DFT results

With r2SCAN+U, we obtain for Tl2Co(SO4)2·6H2O (P21/c) a 1s orbital population per H atom (occupied states) of 0.4, an occupied H 1s band centre relative to the VBM of -7.59 eV, a 3p orbital population per S atom (occupied states) of 1.2, an occupied S 3p band centre relative to the VBM of -6.38 eV, a 2p orbital population per O atom (occupied states) of 5.0 and an occupied O 2p band centre relative to the VBM of -3.78 eV.
With r²SCAN, we obtain for LaCu13 intermetallic (Fm-3c, cubic) an average Bader charge of La of 1.66 e and an average Bader charge of Cu of -0.13 e.
With GW (G0W0@r2SCAN), we obtain for zinc hexafluorostannate (R-3, rhombohedral) a calculated band-gap energy of 8.42 eV.
With r2SCAN+U, we obtain for CsZnPuCl6 (cesium zinc plutonium chloride) (P312, trigonal) a μ_0M_s of 0.19 T.
Calculations on AuSn4Sb2 (gold tin antimonide) (C2/m, monoclinic) with r2SCAN+rVV10 yield a V/N of 28.6 Å3/atom.
Calculations on Sn4SbP2 (R-3m, rhombohedral) with r2SCAN+rVV10 yield a CIE L* of 90, an a* value of 0.00, a color parameter b* of -2 and a CIELAB chroma of 2.
With r²SCAN, we obtain for MnGaGe (manganese gallium germanide) (I4/mmm, tetragonal) a V/N of 15.8 Å3/atom.
With HSE06, we obtain for La2CoO5 (Pnma) a calculated minimum direct band gap of 0.24 eV.